r2SCAN+rVV10 run on orthorhombic RbCdAuS2 (space group Pcca), 197Au Mössbauer spectroscopy finished: Au Mössbauer ΔEQ = -5.96 mm/s, EFG tensor eigenvalue Vzz for Au = -55.5 ×10²¹ V/m², EFG asymmetry parameter η at the Au site = 0.28
DFT (r2SCAN) run on NiAuSb2 (space group P-3m1), 197Au Mössbauer spectrum finished: Au Mössbauer ΔEQ = -1.69 mm/s, EFG tensor eigenvalue Vzz for Au = -16.0 ×10²¹ V/m², EFG asymmetry parameter η at the Au site = 0.00
DFT (r2SCAN) run on SrMgAuGe2 (space group I-4m2), 197Au Mössbauer spectrum finished: Au Mössbauer ΔEQ = -0.60 mm/s, EFG tensor eigenvalue Vzz for Au = -5.63 ×10²¹ V/m², EFG asymmetry parameter η at the Au site = 0.00
DFT (r2SCAN) run on monoclinic Ir2CuZn (space group C2/m), 193Ir Mössbauer spectroscopy finished: Ir Mössbauer ΔEQ = 1.03 mm/s, EFG tensor eigenvalue Vzz for Ir = 6.67 ×10²¹ V/m², EFG asymmetry parameter η at the Ir site = 0.05
r2SCAN+rVV10 run on triclinic K2BiAuCl6 (space group P1), 197Au Mössbauer spectroscopy finished: Au Mössbauer ΔEQ = -3.85 mm/s, EFG tensor eigenvalue Vzz for Au = -36.2 ×10²¹ V/m², EFG asymmetry parameter η at the Au site = 0.16
DFT (r2SCAN) run on Mg4Pd7Au (space group P-1), 197Au Mössbauer spectrum finished: Au Mössbauer ΔEQ = 1.49 mm/s, EFG tensor eigenvalue Vzz for Au = 13.6 ×10²¹ V/m², EFG asymmetry parameter η at the Au site = 0.41
DFT (r2SCAN) run on triclinic AgIrO4 (space group P-1), 193Ir Mössbauer spectroscopy finished: Ir Mössbauer ΔEQ = 1.26 mm/s, EFG tensor eigenvalue Vzz for Ir = 7.08 ×10²¹ V/m², EFG asymmetry parameter η at the Ir site = 0.99
DFT (r2SCAN) run on monoclinic Gd5Ir2 (space group C2/c), 193Ir Mössbauer spectroscopy finished: Ir Mössbauer ΔEQ = 2.93 mm/s, EFG tensor eigenvalue Vzz for Ir = 17.6 ×10²¹ V/m², EFG asymmetry parameter η at the Ir site = 0.71
DFT (r2SCAN) run on monoclinic Mg2Ag2Au (space group C2/m), 197Au Mössbauer spectroscopy finished: Au Mössbauer ΔEQ = -1.28 mm/s, EFG tensor eigenvalue Vzz for Au = -11.6 ×10²¹ V/m², EFG asymmetry parameter η at the Au site = 0.49
DFT (r2SCAN) run on Ba2NiAuN (space group P4/mmm), 197Au Mössbauer spectrum finished: Au Mössbauer ΔEQ = -0.89 mm/s, EFG tensor eigenvalue Vzz for Au = -8.37 ×10²¹ V/m², EFG asymmetry parameter η at the Au site = 0.00
DFT (r2SCAN) run on monoclinic Ca4RuIr2 (space group C2/m), 193Ir Mössbauer spectroscopy finished: Ir Mössbauer ΔEQ = 1.71 mm/s, EFG tensor eigenvalue Vzz for Ir = 11.1 ×10²¹ V/m², EFG asymmetry parameter η at the Ir site = 0.06
DFT (r2SCAN) run on tetragonal Sc5Co4Au (space group P4/mmm), 197Au Mössbauer spectroscopy finished: Au Mössbauer ΔEQ = -2.44 mm/s, EFG tensor eigenvalue Vzz for Au = -23.0 ×10²¹ V/m², EFG asymmetry parameter η at the Au site = 0.00